DFT results

Ca-Pt-Al compound CaPtAl4 [Cmcm, #63], (110) face, 4.0 Å thick film
functional: DFT (r2SCAN)
⟨d_NN⟩: 2.581 Å
vertical distance between the film's topmost and bottommost nuclei: 2.995 Å
min. internuclear distance: 2.458 Å

TiV2N [P4/nmm], (100) surface, 6.0 Å film
functional: DFT (r2SCAN)
⟨d_NN⟩: 2.082 Å
vertical distance between the film's topmost and bottommost nuclei: 4.405 Å
min. internuclear distance: 1.850 Å

platinum cobalt germanide PtCoGe [P3m1, #156], (11-20) face, 8.1 Å thick film
functional: DFT (PBEsol)
⟨d_NN⟩: 2.394 Å
vertical distance between the film's topmost and bottommost nuclei: 6.969 Å
min. internuclear distance: 2.312 Å

V5S4 [I4/m], (101) surface, 8.8 Å film
functional: DFT (r2SCAN)
⟨d_NN⟩: 2.311 Å
vertical distance between the film's topmost and bottommost nuclei: 7.688 Å
min. internuclear distance: 2.208 Å

YZr3C2S2(11-20) [P3m1, #156], 8.6 Å thick film
functional: DFT (r2SCAN)
⟨d_NN⟩: 2.341 Å
vertical distance between the film's topmost and bottommost nuclei: 7.498 Å
min. internuclear distance: 2.170 Å

chromium gallium antimonide CrGa2Sb2 [Ibam, #72], (010) face, 5.8 Å thick film
functional: DFT (PBEsol)
⟨d_NN⟩: 2.628 Å
vertical distance between the film's topmost and bottommost nuclei: 3.677 Å
min. internuclear distance: 2.563 Å

Ba-Cu-Sn compound BaCuSn2 [Cmcm, #63], (001) face, 4.6 Å thick film
functional: DFT (r2SCAN)
⟨d_NN⟩: 2.785 Å
vertical distance between the film's topmost and bottommost nuclei: 2.722 Å
min. internuclear distance: 2.554 Å

MgCe2Ni2 [P4/mbm], (100) surface, 3.7 Å film
functional: DFT (PBEsol)
⟨d_NN⟩: 2.505 Å
vertical distance between the film's topmost and bottommost nuclei: 3.039 Å
min. internuclear distance: 2.430 Å

SnGe2Te3 [P3m1, #156], free-standing 2D crystal, layer number N = 1
functional: r2SCAN+rVV10
⟨d_NN⟩: 2.825 Å
vertical distance between the top and bottom atoms: 9.482 Å
unit cell dimension a: 4.125 Å

Zr-Au-Ga compound ZrAuGa [F-43m, #216], (110) face, 17.6 Å thick film
functional: DFT (r2SCAN)
⟨d_NN⟩: 2.680 Å
vertical distance between the film's topmost and bottommost nuclei: 15.54 Å
min. internuclear distance: 2.606 Å

Pt-Cu compound PtCu [Pmc21, #26], (110) face, 7.9 Å thick film
functional: DFT (r2SCAN)
⟨d_NN⟩: 2.558 Å
vertical distance between the film's topmost and bottommost nuclei: 6.681 Å
min. internuclear distance: 2.473 Å

indium aluminum antimonide In2AlSb3 [Cm, #8], (010) face, 8.6 Å thick film
functional: DFT (PBEsol)
⟨d_NN⟩: 2.844 Å
vertical distance between the film's topmost and bottommost nuclei: 6.155 Å
min. internuclear distance: 2.722 Å

V2CGe(11-20) [R3m, #160], 8.8 Å thick film
functional: DFT (r2SCAN)
⟨d_NN⟩: 2.108 Å
vertical distance between the film's topmost and bottommost nuclei: 7.595 Å
min. internuclear distance: 1.898 Å

barium silver silicide BaAgSi [P63/mmc, #194], (11-20) face, 4.4 Å thick film
functional: DFT (r2SCAN)
⟨d_NN⟩: 2.727 Å
vertical distance between the film's topmost and bottommost nuclei: 2.385 Å
min. internuclear distance: 2.375 Å

Y-Pd-Ag compound Y3PdAg2 [P4/mmm, #123], (110) face, 10.0 Å thick film
functional: DFT (r2SCAN)
⟨d_NN⟩: 2.933 Å
vertical distance between the film's topmost and bottommost nuclei: 7.767 Å
min. internuclear distance: 2.827 Å

Fe-Pt-Ni compound FePtNi2 [I4/mmm, #139], (100) face, 5.5 Å thick film
functional: DFT (PBEsol)
⟨d_NN⟩: 2.497 Å
vertical distance between the film's topmost and bottommost nuclei: 3.623 Å
min. internuclear distance: 2.468 Å

silver hafnium chloride Ag2HfCl6 [P-31m, #162], free-standing 2D crystal, 2L
functional: HSE06+D3
⟨d_NN⟩: 2.521 Å
vertical distance between the top and bottom atoms: 8.937 Å
mean interlayer distance: 6.044 Å

lanthanum platinum tin phosphide LaPt2SnP [P4/nmm, #129], (110) face, 6.7 Å thick film
functional: DFT (r2SCAN)
⟨d_NN⟩: 2.624 Å
vertical distance between the film's topmost and bottommost nuclei: 4.868 Å
min. internuclear distance: 2.292 Å

gold bismuth antimonide AuBi2Sb [R-3m, #166], (10-10) face, 11.2 Å thick film
functional: DFT (r2SCAN)
⟨d_NN⟩: 2.875 Å
vertical distance between the film's topmost and bottommost nuclei: 10.24 Å
min. internuclear distance: 2.788 Å

potassium tetrachloroferrate(III) [P21/c, #14], (001) face, 14.6 Å thick film
functional: hybrid DFT (HSE06)
⟨d_NN⟩: 2.385 Å
vertical distance between the film's topmost and bottommost nuclei: 13.86 Å
min. internuclear distance: 2.187 Å

Ti-Zn compound Ti8Zn [I4/mmm, #139], (001) face, 3.9 Å thick film
functional: DFT (r2SCAN)
⟨d_NN⟩: 2.652 Å
vertical distance between the film's topmost and bottommost nuclei: 1.869 Å
min. internuclear distance: 2.617 Å

MgLa3Al2 [P-3m1], (10-10) surface, 9.3 Å film
functional: DFT (r2SCAN)
⟨d_NN⟩: 3.231 Å
vertical distance between the film's topmost and bottommost nuclei: 7.662 Å
min. internuclear distance: 3.157 Å

Mg-Sc-Pd compound MgSc3Pd2, (110) slab, approx. thickness 12 Å, Zn instead of the outermost Mg
functional: DFT (PBEsol)
⟨d_NN⟩: 2.752 Å
vertical distance between the top and bottom atoms: 9.463 Å
nearest-neighbor distance between a substituted site and the rest of the film: 2.790 Å

Y-Zn-In compound Y8Zn2In [C2/m, #12], (110) face, 9.6 Å thick film
functional: DFT (r2SCAN)
⟨d_NN⟩: 3.012 Å
vertical distance between the film's topmost and bottommost nuclei: 8.992 Å
min. internuclear distance: 2.849 Å